DFT results

According to HISS, Al on Ga's site with added F near the interface of amorphous SiO2 on amorphous InGaZnO4 (model 2) (4.1 Å into the amorphous InGaZnO4 from interface 1) (remark: one site in one model; a metastable level in HSE06; includes a wider rearrangement of the stack; the same calculation in HSE06 missed its lab check) has a transition level above valence band of amorphous InGaZnO4 (+1/0) of 2.47 eV.
At the r2SCAN level, N on O's site with added F near the interface of amorphous Al2O3 on amorphous InGaZnO4 (6.5 Å into the amorphous InGaZnO4 from interface 1) (remark: one site in one model; a metastable level in HSE06; the glass itself may hold the carrier; the same calculation in HSE06 missed its lab check) shows a transition level above valence band of amorphous InGaZnO4 (-1/-2) of 1.07 eV.